Simulation summary

r²SCAN gives a complex of a B substitutional on Ga and interstitial N in wurtzite GaN [P6₃mc] (charge +3, Cs symmetry, local vibrational mode: the 11th highest of 13, in a phonon gap) a fraction of the mode's kinetic energy on an N atom 1.32 Å from the defect N (larger fraction of 2 such atoms) of 0.17, a mode localization by kinetic energy fraction on the more weakly participating of 2 N neighbors 1.32 Å from the defect's N of 0.16, a kinetic energy distribution (KED) fraction for the N atom in the defect of 0.14, a normalized kinetic energy distribution (KED) weight in the mode for a neighboring N atom 1.46 Å away from the defect's B of 0.10, a kinetic energy distribution (KED) fraction for the B atom in the defect of 0.09 and a mode KE fraction on one nearby Ga of 0.04.
r²SCAN predicts that a complex of a N substitutional on P and the H interstitial in zincblende InP [F4̄3m] (charge +1, C3v symmetry, local vibrational mode: the 3rd highest of 4, 2-fold degenerate) has a kinetic energy distribution (KED) fraction for the N atom in the defect of 0.86 and a kinetic energy distribution (KED) fraction for the H atom in the defect of 0.07.
r²SCAN predicts that Si on Ga's site next to a vacancy of As in zinc-blende GaAs [F-43m] (charge 0, Cs symmetry, local vibrational mode: the 2nd highest of 3) has a kinetic energy distribution (KED) fraction for the Si atom in the defect of 0.68, a normalized kinetic energy distribution (KED) weight in the mode for a neighboring As atom 2.47 Å away from the defect's Si of 0.10, a fraction of the mode's kinetic energy on an As atom 2.44 Å from the defect's Si (larger fraction of 2 such atoms) of 0.09, a mode kinetic energy fraction on As at 2.44 Å from the defect Si atom (lower value of 2 such neighbors) of 0.09 and a vibration angle of the defect's Si atom from a ⟨100⟩ direction of 18 degrees.
r²SCAN gives a complex of an Ag substitutional on Zn and the Li interstitial in wurtzite ZnO [P6₃mc] (charge +1, Cs symmetry, local vibrational mode: the highest of 5) a kinetic energy distribution (KED) fraction for the Li atom in the defect of 0.71, a fraction of the mode's kinetic energy on an O atom 1.84 Å from the defect's Li (larger fraction of 2 such atoms) of 0.14, a mode kinetic energy fraction on O at 1.84 Å from the defect Li atom (lower value of 2 such neighbors) of 0.13 and a polar angle θ of the displacement relative to c (defect Li) of 90 degrees.
r²SCAN gives a complex of a Mg substitutional on Si and a P substitutional on C in 4H-SiC [P6₃mc] (4H polytype, charge -1, C3v symmetry, local vibrational mode: the 4th highest of 5, mostly of atoms other than the defect's Mg, 2-fold degenerate, in a phonon gap) a mode kinetic energy fraction on the smaller contributor of 2 nearby Si atoms of 0.04.
r²SCAN predicts that a complex of an Al substitutional on Ge and a Si substitutional on Ge in hexagonal GeO₂ (charge -1, C1 symmetry, local vibrational mode: the 11th highest of 11, in a phonon gap) (remark: may lie within the host's longitudinal optical band) has a kinetic energy distribution (KED) fraction for the 3rd most contributing of 3 O atoms located 1.75 Å from the defect Al of 0.04, a kinetic energy distribution (KED) fraction for the Si atom in the defect of 0.03 and a mode KE fraction on one nearby Ge of 0.03.
r²SCAN gives a complex of a Te substitutional on P and the H interstitial in zincblende GaP (charge 0, C3v symmetry, local vibrational mode: the highest of 2, mainly a stretch of Ga-H) (remark: the cell may be too small) a kinetic energy distribution (KED) fraction for the H atom in the defect of 0.99 and a vibration angle of the defect's H atom from a ⟨111⟩ direction of 0 degrees.
r²SCAN gives a complex of a C substitutional on O and a Ga substitutional on In in bixbyite In₂O₃ [Ia3̄] (charge +4, C1 symmetry, local vibrational mode: the 3rd highest of 3 found about its light atoms, mainly a stretch of Ga-C) (remark: the defect has a further local mode, which wasn't calculated) a fraction of the mode's kinetic energy on an O atom 1.27 Å from the defect's C (larger fraction of 2 such atoms) of 0.35, a mode kinetic energy fraction on O at 1.27 Å from the defect C atom (lower value of 2 such neighbors) of 0.34, a kinetic energy distribution (KED) fraction for the C atom in the defect of 0.29, a kinetic energy distribution (KED) fraction for one gallium atom 1.91 Å from the defect's carbon of 0.03 and a vibration angle of the defect's C atom from a ⟨100⟩ direction of 15 degrees.
r²SCAN gives Cl on Te's site next to Na on Cd's site in zinc-blende CdTe [F-43m] (charge 0, C3v symmetry, local vibrational mode: the 2nd highest of 2, 2-fold degenerate) (remark: the cell may be too small; may lie within the host's longitudinal optical band) a kinetic energy distribution (KED) fraction for one cadmium atom 2.86 Å from the defect's chlorine of 0.02.
r²SCAN gives Al on La's site next to Si on La's site in hexagonal La2O3 [P-3m1] (charge -1, C1 symmetry, local vibrational mode: the highest of 7, mainly a stretch of O-Al) (remark: the structure may be metastable in r2SCAN) a normalized kinetic energy distribution (KED) weight in the mode for a neighboring O atom 1.77 Å away from the defect's Al of 0.43, a kinetic energy distribution (KED) fraction for the Al atom in the defect of 0.35, a normalized kinetic energy distribution (KED) weight in the mode for a neighboring O atom 1.71 Å away from the defect's Si of 0.09, a kinetic energy distribution (KED) fraction for the Si atom in the defect of 0.05, a normalized kinetic energy distribution (KED) weight in the mode for a neighboring O atom 1.80 Å away from the defect's Al of 0.02 and a polar angle θ of the displacement relative to c (defect Al) of 80 degrees.
r²SCAN predicts that a complex of a Cl substitutional on Te and a P substitutional on Te in zincblende ZnTe (charge 0, Cs symmetry, local vibrational mode: the 2nd highest of 9) has a kinetic energy distribution (KED) fraction for the P atom in the defect of 0.81, a fraction of the mode's kinetic energy on a Zn atom 2.33 Å from the defect's P atom (larger fraction of 2 such atoms) of 0.09, a fraction of the mode's kinetic energy on a Zn atom 2.33 Å from the defect's P atom (smaller fraction of 2 such atoms) of 0.09 and a vibration angle of the defect's P atom from a ⟨110⟩ direction of 0 degrees.
r²SCAN gives a complex of a N substitutional on O and a missing Sc atom in bixbyite Sc₂O₃ (charge +4, C1 symmetry, local vibrational mode: the 3rd highest of 5 found about its light atoms, mostly of atoms other than the defect's N) a normalized kinetic energy distribution (KED) weight in the mode for a neighboring O atom 1.28 Å away from the defect's N of 0.40, a normalized kinetic energy distribution (KED) weight in the mode for a neighboring O atom 1.25 Å away from the defect's N of 0.30, a normalized kinetic energy distribution (KED) weight in the mode for a neighboring O atom 1.23 Å away from the defect's N of 0.25 and a kinetic energy distribution (KED) fraction for the N atom in the defect of 0.05.
r²SCAN predicts that a complex of a C substitutional on As and a Si substitutional on Al in B3 AlAs (charge 0, C3v symmetry, local vibrational mode: the 2nd highest of 5 found about its light atoms, 2-fold degenerate) (remark: further local modes may be missing) has a kinetic energy distribution (KED) fraction for the C atom in the defect of 0.84, a kinetic energy distribution (KED) fraction for the most strongly contributing of 3 Al atoms located 2.09 Å from the defect C of 0.04, a mode kinetic energy fraction on Al at 2.09 Å from the defect C atom (2nd highest value among 3 such neighbors) of 0.04, a kinetic energy distribution (KED) fraction for the 3rd most contributing of 3 Al atoms located 2.09 Å from the defect C of 0.04 and a kinetic energy distribution (KED) fraction for the Si atom in the defect of 0.03.
r²SCAN predicts that N on O's site next to a vacancy of Y in cubic Y2O3 [Ia-3] (charge +4, C1 symmetry, local vibrational mode: the 4th highest of 6) has a kinetic energy distribution (KED) fraction for the N atom in the defect of 0.76, a normalized kinetic energy distribution (KED) weight in the mode for a neighboring O atom 1.27 Å away from the defect's N of 0.08, a normalized kinetic energy distribution (KED) weight in the mode for a neighboring O atom 1.26 Å away from the defect's N of 0.08, a normalized kinetic energy distribution (KED) weight in the mode for a neighboring O atom 1.24 Å away from the defect's N of 0.07 and a vibration angle of the defect's N atom from a ⟨100⟩ direction of 12 degrees.
r²SCAN gives a complex of a substitutional C impurity and the F interstitial in diamond-cubic Ge [Fd3̄m] (at the measured lattice, charge -1, C2v symmetry, local vibrational mode: the 2nd highest of 3) (remark: the cell may be too small) a kinetic energy distribution (KED) fraction for the C atom in the defect of 0.94, a fraction of the mode's kinetic energy on a Ge atom 2.09 Å from the defect's C atom (larger fraction of 2 such atoms) of 0.03, a fraction of the mode's kinetic energy on a Ge atom 2.09 Å from the defect's C atom (smaller fraction of 2 such atoms) of 0.03 and a vibration angle of the defect's C atom from a ⟨110⟩ direction of 0 degrees.
r²SCAN gives a complex of a C substitutional on Si and a missing Si atom in zincblende SiGe [F4̄3m] (an ordered alloy, charge +1, Cs symmetry, local vibrational mode: the highest of 3) (remark: the cell may be too small; may depend on the cell's size and k-points) a kinetic energy distribution (KED) fraction for the C atom in the defect of 0.93, a kinetic energy distribution (KED) fraction for one germanium atom 2.05 Å from the defect's carbon of 0.04 and a vibration angle of the defect's C atom from a ⟨111⟩ direction of 26 degrees.